Computed values

According to rev-vdW-DF2, a CH3NH surface species on ScSi(010) with Sc and Si in the topmost layer (axis lengths c < a < b) (remark: this method missed its lab check) has a ΔE_form with CH4, NH3 and H2 gases as the energy reference of -0.32 eV.
At the B3LYP-D4/C-PCM with no outer waters level, Co(C3H4N2)(OH)(H2O)4⁺ (aq) (octahedral, quartet, ligand bound by 1 ring N, protonated at ring N; ligand, in any protonation state: pyrazole) shows a highest harmonic frequency of 3836 cm^-1.
At the r2SCAN+rVV10 level, bismuth- and tantalum-doped TiO2 anatase (1 Bi and 1 Ta in place of titanium in 8 formula units) (lowest in energy of the arrangements tried, cell shape and volume relaxed, space group P1) (remark: not checked against measurements) shows an oxygen character of the valence-band-edge states of 0.74, a bismuth character of the valence-band-edge states of 0.19, a titanium character of the valence-band-edge states of 0.06, a Ti character of the CBM of 0.92 and a Ta character of the CBM of 0.05.
According to ωB97M-V/SMD//B3LYP-D4, the second transition state in the aqueous cleavage of the Si-O bond of Si(OH)2-O in the ring Si(OH)2O(SiH2O)4 (a cluster model of SiO2) by F⁻ (3 further explicit waters, etchant at 1 mol/L, associative path; at this point: Si-O breaks) has a Si-O Wiberg bond order (bond to the leaving group) of 0.21, a central Si atomic charge (IAO) of 1.93 e and an IAO partial charge of the leaving oxygen atom of -1.02 e.
At the r2SCAN-D4//ωB97X-D3(BJ) level, the gas-phase dissociation Rh(O)H → RhH + O (remark: not checked against measurements) shows a BDE at 0 K of 4.16 eV.
According to PBE0-D3(BJ), the gas-phase reaction V(NtBu)Cl3 → V(NtBu)Cl2 + Cl has a BDE at 298 K of 333.8 kJ/mol and a reaction entropy at 298 K and 1 bar of 158 J/(mol K).
At the LAK on r2SCAN geometries level, a Zn atom (bonded to 4 O; 2.68 Å from the defect) at an O vacancy (charge +2; the missing O was bonded to 1 In and 2 Zn; nearest metals In at 2.4 Å, Zn at 2.4 Å, Zn at 2.7 Å, In at 3.6 Å and In at 3.7 Å) in amorphous In-Zn mixed oxide with a molar In-to-Zn ratio of 5:1 (remark: such values missed their lab check; a learned potential made the glass) shows a nuclear quadrupole coupling constant C_Q of ⁶⁷Zn of -23.9 MHz.
According to r2SCAN+rVV10, Mo(CO)6 adsorbed on a full inhibitor layer of butyltrihydroxysilane (bound by Si(nBu)(OH)3 → SiC4H11O3* + ½ H2; 5.4 per nm²), less one molecule per cell, on clean tungsten (110) surface (in-plane cell area 1.48 nm²) (remark: not checked against measurements; the reference layer relaxed to a lower form) has an E_ads of the molecule (negative = bound) of -0.60 eV.